Q: What does DFT (PBEsol) give for ScNiCoIn (F-43m) (on the lattice of ScIrCoIn) (remark: without LO-TO splitting)?
A: The highest optical phonon frequency at Γ is 231 cm⁻¹.

Q: What does DFT (PBEsol) give for Ca2BaTe3 (P-3m1)?
A: The electron band mass is 0.34 m_0.

Task: estimate the PBEsol+DMFT result for MnSeTe (P3m1).
Answer: maximum long-time d-shell magnetic moment in the paramagnetic phase 3.269 μ_B and maximum instantaneous local moment of a d shell 3.484 μ_B

Q: What does DFT (PBEsol) give for Cu2AgZn (P4/mmm) (remark: without LO-TO splitting)?
A: The highest optical phonon frequency at Γ is 221 cm⁻¹.

Task: estimate the r²SCAN+rVV10 result for Sn3S2SeTe3 (R3).
Answer: incompressibility 29 GPa

Task: estimate the hybrid DFT (HSE06) result for Zn2SnSeS3 (Cm).
Answer: mass density 4.231 g cm⁻³, mean nearest-neighbour distance 2.381 Å, a-axis lattice constant 7.800 Å, cell length b 7.894 Å, unit cell dimension c 6.624 Å and β (conventional cell) 125.2 °

Task: estimate the rVV10 result for 1T-niobium(IV) selenide ([11-20], [0001] shear strain component = +3.6%) (remark: without LO-TO splitting).
Answer: highest optical phonon frequency at Γ 289 cm⁻¹

Q: What does DFT (PBEsol) give for CaMgRh2C2 (Fmmm) (lattice parameters set to CaMgRh2N2 values)?
A: The lowest Γ-point phonon frequency excluding acoustic modes (imaginary reported as negative) is -63.63 cm⁻¹.

Task: estimate the LMBJ result for Ga2AlP2As (Imm2) (remark: doubtful).
Answer: electron band mass 0.42 m_0

Q: What does DFT (LDA) give for AgHfNbO5 (C2/c)?
A: The electron band mass is 0.52 m_0.

Q: What does DFT (PBEsol) give for rubidium hexafluorobromate(V) (RbBrF6) (R-3m) (under biaxial strain of -1.5% in the (10-10) plane)?
A: The E(ε) − E(0) is 0.650 meV/atom and the average in-plane stress (σ_xx + σ_yy)/2 (tensile > 0) is -0.408 GPa.

Task: estimate the DFT (PBEsol) result for NiIn2 (Fm-3m) (under biaxial strain of -1% in the (001) plane).
Answer: volume 19.0 Å3/atom

Q: What does rSCAN give for ZrNbSi (Ima2)?
A: The near-Fermi-level density of states (DOS, window half-width ≈ 0.2 eV) is 0.572 states/eV per atom.

Task: estimate the MEAM (force field) result for AlN (Fm-3m) (-2.4% biaxial strain in the (001) plane).
Answer: E(ε) − E(0) 18.21 meV/atom and average in-plane stress (σ_xx + σ_yy)/2 (tensile > 0) -15.09 GPa

Task: estimate the DFT (r2SCAN) result for BaGa3Cd (I4mm).
Answer: near-Fermi-level density of states (DOS, window half-width ≈ 0.2 eV) 0.414 states/eV per atom

Q: What does DFT (PBEsol) give for MoRu (Pmma)?
A: The lowest Γ-point phonon frequency excluding acoustic modes (imaginary reported as negative) is 79.21 cm⁻¹.

Task: estimate the DFT (PBEsol) result for NaBSiS4 (I-4).
Answer: Debye characteristic temperature from elastic data 345.4 K

Task: estimate the N12 result for HfAg2 (P6/mmm) (remark: without LO-TO splitting).
Answer: highest optical phonon frequency at Γ 183 cm⁻¹

Q: What does PBEsol+DMFT give for Sr2CuO2F2 (I4/mmm)?
A: The maximum long-time d-shell magnetic moment in the paramagnetic phase is 0.222 μ_B, the maximum instantaneous local moment of a d shell is 0.772 μ_B and the effective mass enhancement is 1.899.

Q: What does HSE06+D3(BJ) give for As4S3O (P1) (under biaxial strain of +3% in the (001) plane)?
A: The calculated band gap is 0.64 eV.

Q: What does DFT (PBEsol) give for Ga3AlPAs3 (R3m) (-2.4% biaxial strain in the (11-20) plane)?
A: The E(ε) − E(0) is 12.81 meV/atom and the average in-plane stress (σ_xx + σ_yy)/2 (tensile > 0) is -3.947 GPa.

Task: estimate the AK13 result for ordered Ga0.75Al0.25P (P3m1) (lattice parameters set to Ga3AlAs4 values).
Answer: calculated smallest direct gap 1.998 eV

Q: What does DFT (r2SCAN) give for TiV (Imma) (remark: doubtful: the cell's symmetry or starting geometry may have kept it from a lower structure)?
A: The a-axis lattice constant is 3.110 Å, the cell length b is 4.452 Å and the unit cell dimension c is 8.798 Å.

Q: What does PET-MAD-S 1.6 (machine-learned potential) give for Mo2ZrCN2 (P3m1)?
A: The formation enthalpy is -0.58 eV atom⁻¹.

Task: estimate the OFR2 result for Hf3FeRh2 (P4/mmm).
Answer: near-Fermi-level density of states (DOS, window half-width ≈ 0.2 eV) 0.705 states/eV per atom, spin polarization near the Fermi level 21.24 % and maximum site-projected spin moment 1.191 μ_B

Q: What does hybrid DFT (HSE06) give for TaNiGa (F-43m) (under biaxial strain of +1% in the (001) plane)?
A: The mass density is 10.98 g cm⁻³, the mean nearest-neighbour distance is 2.477 Å, the d_min(Ga–first shell) is 2.477 Å, the distance from Ga to its farthest first-shell neighbor is 2.477 Å and the strain along the (001) plane normal is -0.757 %.

Task: estimate the DFT (LDA) result for NbFeAs (F-43m).
Answer: formation enthalpy -0.68 eV atom⁻¹

Task: estimate the DFT (PBEsol) result for Sc2Te3 (R-3c).
Answer: formation enthalpy -1.19 eV atom⁻¹

Q: What does HSE03 give for K3RbCl4F4 (Amm2) (remark: doubtful)?
A: The hole effective mass (harmonic mean over directions) is 3.484 m_0.

Task: estimate the BEEF-vdW result for anti-CdI2-type Ti2O (P-3m1).
Answer: lowest Γ-point phonon frequency excluding acoustic modes (imaginary reported as negative) 157.5 cm⁻¹

Q: What does r²SCAN+D3(BJ)-ATM+SOC give for BaGaAlSe4 (P4/nbm) (+0.75% biaxial strain in the (001) plane)?
A: The E(ε) − E(0) is 0.611 meV/atom and the average in-plane stress (σ_xx + σ_yy)/2 (tensile > 0) is 0.452 GPa.

Task: estimate the DFT (PBEsol) result for Cs2CaGeCl6 (Fm-3m).
Answer: hole effective mass (harmonic mean over directions) 0.986 m_0, G_H 15.01 GPa, E_VRH 38.41 GPa, elastic constant C11 62.95 GPa and elastic constant C12 12.09 GPa